First-principles data

Q: What does r2SCAN+rVV10 give for HCOOH adsorbed on methylated amorphous SiO2 with 2.8 Si-CH3/nm² and 1.4 OH/nm² (model of SiOCH) (1.45 nm² of surface per supercell) (remark: not checked against measurements; one patch of a glass that a learned potential made; the slab may have a lower form)?
A: The molecular adsorption energy (negative if bound) is -0.79 eV.